Simulation summary

With DFT-r2SCAN, we obtain for an O<sub>i</sub> center in TiAl<sub>3</sub> [I4/mmm, no. 139] (most favorable position, O surrounded by 3 Al and 2 Ti atoms) a shortest oxygen-aluminum distance of 1.84 Å, a shortest oxygen-titanium distance of 2.10 Å and a separation of the oxygen atom from the closest ideal O-neighboring aluminum lattice site of 1.59 Å.
With DFT-r2SCAN, we obtain for the V_Nb–O complex in NbAl<sub>3</sub> [I4/mmm, no. 139] (nearest neighbors of O: 4 Al) a shortest oxygen-aluminum distance of 1.99 Å and a distance from O to the nearest ideal Nb lattice site (vacant) of 1.60 Å.
Calculations on the V_Cu–O complex in CuAl<sub>2</sub> [I4/mcm, no. 140] (nearest neighbors of O: 4 Al) with DFT-r2SCAN yield a shortest oxygen-aluminum distance of 1.90 Å, a d(O–nearest occupied ideal Al site) of 1.73 Å and a d(O–nearest vacant Cu site) of 2.9 Å.
Calculations on O<sub>i</sub> migration in AuAl<sub>2</sub> [Fm-3m, no. 225] (at the top of the highest barrier on the 3D diffusion pathway, 3 Al neighboring O) with DFT-r2SCAN yield a shortest oxygen-aluminum distance of 1.77 Å, a separation of the oxygen atom from the closest ideal O-neighboring aluminum lattice site of 1.44 Å and an O hop length of 1.07 Å.